Simulation summary

Formula; Symmetry; Case; Method; Computed band gap [eV]; experimental value
Pt5Cu2Al7; Cmmm; on the lattice of Ni5Cu2Al7; PBEsol; 0.00; -
TaSn₄S₆Se₄; P3m1; -; HSE06+D3(BJ); 0.00; -
Xe; P6₃/mmc; at 4 GPa; HISS; 8.12; Xe (solid, Fm-3m) at ambient pressure: band gap = 9.33 eV
CrIrTe; Cmcm; at 4 GPa; r2SCAN+D3(BJ); 0.00; -
B₅Al₃PSb₇; Pmm2; -; r²SCAN; 0.00; -
Zn₂SiO₄; I4̄2d; -3% uniaxial strain along [001], other dimensions held; HSE06@PBE; 4.85; unstrained Zn2SiO4 (willemite, R-3): band gap = 5.4 eV
B2 PdAl; Pm-3m; +0.5% uniaxial strain along [111]; r2SCAN+rVV10; 0.00; -
Ge3Si3N8; R3; +0.75% biaxial strain in the (0001) plane; HSE06; 4.46; -